[LDA] InAuSb₂ (#156): calculated band gap = 0.00 eV
[r2SCAN] Ti₃Cu₂Al (#59), ε_[010] = +1.6%, uniaxial: DOS within ~0.4 eV of EF = 0.523 states/eV per atom